First-principles data

Within r²SCAN+rVV10, a free-standing (111) slab of polar orthorhombic (Pca21) HfO₂ with 5 cation layers (polar axis along c, 1 O per surface replaced by 2 F each, per 45 Å² cell) (remark: not checked against measurements) is found to have a Δd_1,2/d_bulk (cation layers counted from the positive-polarization face) of 1.0 %, a Δd_2,3/d_bulk (cation layers counted from the positive-polarization face) of 0.9 %, a Δd_3,4/d_bulk (cation layers counted from the positive-polarization face) of 1.1 % and a Δd_4,5/d_bulk (cation layers counted from the positive-polarization face) of 1.6 %.
Within r²SCAN+rVV10, a free-standing wurtzite (P6_3mc) ZnO(112̄0) slab with 11 cation layers (bare surfaces) (remark: this method missed its lab check) is found to have a (d_1,2 − d_bulk)/d_bulk for cation planes numbered from the surface (mean over both sides of the slab) of -17.1 %, a (d_2,3 − d_bulk)/d_bulk for cation planes numbered from the surface (mean over both sides of the slab) of 4.5 %, a (d_3,4 − d_bulk)/d_bulk for cation planes numbered from the surface (mean over both sides of the slab) of -1.7 %, a (d_4,5 − d_bulk)/d_bulk for cation planes numbered from the surface (mean over both sides of the slab) of 0.7 % and a (d_5,6 − d_bulk)/d_bulk for cation planes numbered from the surface (mean over both sides of the slab) of -0.1 %.
a free-standing (100) film of 5 cation layers cut from rutile (P42/mnm) GeO2 (bare) was studied in r²SCAN+rVV10 (remark: this method missed its lab check), where its (d_1,2 − d_bulk)/d_bulk for cation planes numbered from the surface (mean over both sides of the slab) equals 0.0 % and its (d_2,3 − d_bulk)/d_bulk for cation planes numbered from the surface (mean over both sides of the slab) equals 0.3 %.
a freestanding (001)-oriented tetragonal ZrO₂ (P42/nmc) thin film with a thickness of 6 cation layers (Miller indices refer to a 3.6 × 3.6 × 5.2 Å cell, 1×2 supercell, clean surfaces) was studied in r²SCAN+rVV10 (remark: this method missed its lab check), where its (d_1,2 − d_bulk)/d_bulk for cation planes numbered from the surface (mean over both sides of the slab) equals 1.7 %, its (d_2,3 − d_bulk)/d_bulk for cation planes numbered from the surface (mean over both sides of the slab) equals 1.0 % and its (d_3,4 − d_bulk)/d_bulk for cation planes numbered from the surface (mean over both sides of the slab) equals 0.7 %.
a vacuum-separated Hf₀.₅Zr₀.₅O₂ (1̄11) slab containing 5 cation layers and constructed from the monoclinic structure (space group P21/c) (Hf planes alternating with Zr planes, H₂O coverage: 1 per 44 Å² cell on each face) was studied in r²SCAN+rVV10 (remark: not checked against measurements; sensitive to the arrangement of H), where its bulk-referenced out-of-plane strain between cation planes 1 and 2 (labeled from the higher-vacuum-level side) equals 0.4 %, its bulk-referenced out-of-plane strain between cation planes 2 and 3 (labeled from the higher-vacuum-level side) equals 0.5 %, its bulk-referenced out-of-plane strain between cation planes 3 and 4 (labeled from the higher-vacuum-level side) equals 0.5 % and its bulk-referenced out-of-plane strain between cation planes 4 and 5 (labeled from the higher-vacuum-level side) equals 0.3 %.
a free-standing wurtzite (P6_3mc) GaN(112̄0) slab with 10 cation layers (with 4 adsorbed H₂O per face in a 29 Å² surface unit cell) was studied in r²SCAN+rVV10 (remark: not checked against measurements), where its (d_1,2 − d_bulk)/d_bulk for cation planes numbered from the surface (mean over both sides of the slab) equals 47.3 %, its (d_2,3 − d_bulk)/d_bulk for cation planes numbered from the surface (mean over both sides of the slab) equals -0.1 %, its (d_3,4 − d_bulk)/d_bulk for cation planes numbered from the surface (mean over both sides of the slab) equals 0.0 %, its (d_4,5 − d_bulk)/d_bulk for cation planes numbered from the surface (mean over both sides of the slab) equals -0.3 % and its (d_5,6 − d_bulk)/d_bulk for cation planes numbered from the surface (mean over both sides of the slab) equals 0.0 %.
a free-standing (001) film of 10 cation layers cut from rutile (P42/mnm) TiO2 (2×2 cell, with 2 × (O replaced by 2 F) on each face per 84 Å² cell) was studied in r²SCAN+rVV10 (remark: not checked against measurements), where its (d_1,2 − d_bulk)/d_bulk for cation planes numbered from the surface (mean over both sides of the slab) equals -29.2 %, its (d_2,3 − d_bulk)/d_bulk for cation planes numbered from the surface (mean over both sides of the slab) equals 26.1 %, its (d_3,4 − d_bulk)/d_bulk for cation planes numbered from the surface (mean over both sides of the slab) equals -19.9 %, its (d_4,5 − d_bulk)/d_bulk for cation planes numbered from the surface (mean over both sides of the slab) equals 19.4 % and its (d_5,6 − d_bulk)/d_bulk for cation planes numbered from the surface (mean over both sides of the slab) equals -17.6 %.
Within r²SCAN+rVV10, a free-standing α-Al₂O₃(112̄0) thin film (corundum, R3̄c, 3 cation layers) (indexing cell: 4.8 × 4.8 × 13.0 Å, adsorbates: none) (remark: this method missed its lab check; it may have no barrier to the lower form; only metastable) is found to have a (d_1,2 − d_bulk)/d_bulk for cation planes numbered from the surface (mean over both sides of the slab) of -0.5 %.